Computed values

With r2SCANh, we obtain for Ag substituting for Mg in MgCd3Po4 [I-42m] (1 in 4) (remark: doubtful) a total spin moment m_s of the cell of 1 μ_B.
Calculations on the point defect Au_{Zn} (site 2 of 4) in HgZn₂SeTe₂ [P3m1, No. 156] (1 in 12) with optPBE-vdW (remark: doubtful) yield a total spin moment m_s of the cell of 0.329 μ_B and a highest spin moment of any atom of 0.024 μ_B.
Calculations on Lu substituting for Ca in SrCaGe [F-43m] (1 in 8) with SCAN (remark: doubtful: the moment doesn't fit the electron count, so bands are partly filled on this k-mesh) yield a total spin moment m_s of the cell of 0.778 μ_B and a highest spin moment of any atom of 0.035 μ_B.
With r²SCAN, we obtain for Fe substituting for Zn in Hg2Zn2Se3Te [P-4m2] (1 in 8) a total spin moment m_s of the cell of 4.074 μ_B and a highest spin moment of any atom of 3.498 μ_B.